DFT results

[PBEsol on HSE06 geometries] alpha-quartz SiO2, O_i, charge -1, spin 1/2, about C1 symmetry, nucleus: O with 2 Si at 1.69 to 1.80 Å, part of the defect, 1.98 Å from the atom with the most spin: isotropic ¹⁷O hyperfine constant A_iso = -11.1 MHz, anisotropic ¹⁷O hyperfine coupling constant b (A∥ = a + 2b) = -76.5 MHz, integrated spin magnetization in the atom's Voronoi volume = 0.457 electrons
[r2SCAN meta-GGA] A-La2O3, H_i, spin magnetic moments of 0 and 1 μB in charge states +1 and 0, respectively (remark: one charge is never the lowest (negative U); this method missed its lab check): (+1/0) donor level above the valence band = 4.03 eV, (+1/0) donor level below the conduction band = 0.19 eV
[dielectric-dependent range-separated hybrid r²SCAN] substitutional F on the Te site in freestanding 2H-WTe2 monolayer (remark: the defect holds the carrier little better than the perfect sheet does; such values missed their lab check): (−1/−2) double acceptor level above the valence band = 2.10 eV, (−1/−2) double acceptor level below the conduction band = -0.20 eV, charge-state transition energy E(-1/-2) on the absolute vacuum scale = -3.10 eV
[rev-vdW-DF2] reaction cyclo[C(CHC)CHCHCHCH]* → CHCHCHC(CH)CHC* on Rh(111) precovered with 4.0 CO per nm², slab area 1.01 × 10⁻¹⁴ cm² per cell: transition-state C–C bond length for the bond being broken = 2.00 angstrom, modulus of the imaginary harmonic frequency of the transition structure on a rigid slab = 467 1/cm, net Bader charge on the adsorbate in the activated complex = -0.42 e, ΔE_ZPE‡ for the forward reaction = -0.08 eV
[rev-vdW-DF2//r²SCAN+rVV10] clean CoO(100) surface, reaction Co* + 2 Hacac(g) → Co vacancy holding 2 H + Co(acac)2(g) at a top Co atom (originally bonded to 5 O), periodic surface cell, 1.42 nm² in area (remark: r2SCAN+rVV10 missed its lab check on which materials etch; a structure isn't fully relaxed; another spin state is close in energy; its electronic state is in doubt): overall reaction energy per removed atom = -0.89 eV
[PBEsol on r²SCAN+rVV10 geometries] freestanding HfO2 membrane with (101) faces and 5 cation layers, derived from the tetragonal P42/nmc polymorph, indexed using lattice parameters 3.6, 3.6 and 5.2 Å, applied biaxial strain of +3%, nothing adsorbed, symmetry-restricted geometry (remark: not checked against measurements; keeps its phase only while its symmetry is held): γ_surf (mean of both faces, relative to the equally strained crystal) = 1.5 J m-2, energy with respect to strain-free monoclinic bulk (P21/c) = 605.8 meV per cation, absolute value of the vacuum-level discontinuity across the film = 0.00 eV
[HSE06 hybrid DFT] beta-Si3N4, C_N-O_i, charge +2, spin 1/2, on the N site with 3 Si at a mean 1.73 Å, about C1 symmetry, nucleus: O with 1 C at 1.38 Å and 2 Si at 1.78 to 1.81 Å, part of the defect, 1.38 Å from the atom with the most spin: ¹⁷O principal hyperfine coupling constant (smallest in magnitude) = 2.34 MHz, intermediate-magnitude principal value of the ¹⁷O hyperfine tensor = 4.20 MHz, principal component of A(¹⁷O) with the largest absolute value = -24.9 MHz, core-polarisation term of the isotropic ¹⁷O HFCC = 4.76 MHz
[LAK on r²SCAN geometries] amorphous indium gallium zinc oxide with an atomic ratio of In:Ga:Zn = 2:1:3, O atom (bonded to 2 In and 2 Zn; 2.32 Å from the defect) at interstitial H (charge -1; as a hydroxyl; nearest metals Zn at 2.4 Å, Zn at 2.6 Å, In at 2.7 Å, In at 2.7 Å and Zn at 2.8 Å) (remark: such values missed their lab check; a learned potential made the glass; it may ionize in a larger cell; metals trap two of the electrons, and in HSE06 such forms are almost never as stable as charge +1; includes a lasting rearrangement of the glass): electric quadrupole coupling constant C_Q of the O-17 nucleus = 2.59 MHz
[rev-vdW-DF2] dissociation of adsorbed Al(CH3CH(CH2)CH3) into adsorbed Al and adsorbed CH3CH(CH2)CH3 on the Al-terminated Al3Ti(110) surface (remark: this method missed its lab check): forward barrier Ea,fwd, referenced to the adsorbed reactant = 1.08 eV
[r2SCAN meta-GGA] ordered PbZr0.5Ti0.5O3 (space group R3m), F_O, 9b site, 1 Ti and 1 Zr neighbors at an average distance of 2.05 Å: Bader charge on F for defect charge state q = +1 = -0.83 e
[ωB97M-V/C-PCM//B3LYP-D4] the aqueous oxidation of the Si-Ge bond of SiH3-GeH3 (a cluster model of SiGe) by H2O2, 3 further explicit waters, etchant at 1 mol/L, multistep oxidation (remark: this method missed its lab check; in ωB97M-V/SMD it lies below a neighboring minimum, so is no barrier from that side): G_rel of the 1st TS (Si–O formation with 2-fold H transfer, 25 °C, separated reactants as reference) = 108.9 kJ/mol
[RPBE//r²SCAN+rVV10] clean Si(001)-2x1, As top layer, reaction Bi (adatom) + As (top layer) → Bi (top layer) + As (adatom) (an adatom's exchange into the top layer), slab model with a 2.36 nm² lateral cell (remark: not checked against measurements): reaction energy = 0.83 eV, reaction energy to the product, at the best site found = 0.56 eV
[r2SCAN meta-GGA] amorphous indium gallium zinc oxide with an atomic ratio of In:Ga:Zn = 1:3:2, Ga atom (bonded to 4 O; 3.98 Å from the defect) at an O vacancy holding one H (charge +1; as H on metal; the missing O was bonded to 1 Ga and 3 Zn; nearest metals Ga at 1.7 Å, Zn at 2.1 Å, Zn at 2.1 Å, Zn at 2.3 Å and Ga at 3.0 Å) (remark: not checked against measurements; a learned potential made the glass; without the cell's charged background, about 0.2 eV higher per unit of positive charge; with the core hole its sign may differ): initial-state chemical shift of the Ga 1s binding energy from its mean in the defect-free film = 0.08 eV, Ga 1s BE shift (initial state only, same atom, defective minus pristine) = 0.02 eV
[r²SCAN+rVV10//rev-vdW-DF2] CO2* → CO* + O* on Si-terminated tetragonal MoSi2(112) with 7.3 O/nm² preadsorbed, slab area 1.24 × 10⁻¹⁴ cm² per cell (remark: the same calculation in rev-vdW-DF2 missed its lab check on clean surfaces' barriers; the layer has a lower arrangement that the search missed; the surface itself rearranges; counts from the reactant's rearranged layer; the top may be too high, as its layer is in a higher form than the reactant's; may include a further rebuilding of the surface; any barrier to entering the layer is left out; only an estimate, as no saddle converged): ETS relative to the gas-phase reactant = -0.92 eV
[RPBE//rev-vdW-DF2] the reaction SiI2* → SiI* + I* on Si-terminated PtSi(011) (axes b < a < c) (remark: the top lies below the separated reactants or products): forward barrier Ea,fwd, referenced to the adsorbed reactant = -0.02 eV, ETS relative to the gas-phase reactant = -1.38 eV
[r²SCAN-D4/SMD//B3LYP-D4 with 12 explicit outer waters] aqueous equilibrium [SbCl3(OH)]⁻ + Cl⁻ + H⁺ ⇌ [SbCl4(H2O)]⁻ (remark: not checked against measurements, and ωB97M-V/SMD's mean absolute error on binding constants is 1.8 log units): log Keq at 25 °C = -4.6